First-principles data

At the the bands' velocities (r2SCAN, with PBEsol's spin-orbit correction) level, rhombohedral K2Mo3O12Re in No. 166 (spin-orbit: if heavy) shows an unscreened free-carrier plasma energy (r2SCAN meta-GGA, any SOC correction included) of 3.61 eV.
At the r2SCAN+rVV10 level, orthorhombic In4Se2Te in No. 58 shows a bulk modulus B of 34 GPa.